DFT results

Within HSE06, the gallium-oxygen pair (Ga_As–O_As) in zinc-blende GaAs (charge 0, spin 1/2, about C1 symmetry, nucleus: As with 4 Ga at 2.44 to 2.60 Å, 3.8 Å from the atom with the most spin) is found to have a quadrupole coupling constant e²qQ/h of ⁷⁵As of -16.1 MHz, an EFG asymmetry (V_xx − V_yy)/V_zz of 0.34, a N↑ − N↓ in the atom's Voronoi cell of 0.026 electrons, an integrated s spin density inside the atomic PAW sphere of 0.002 electrons and a p-orbital spin population in the atom's PAW sphere of 0.012 electrons.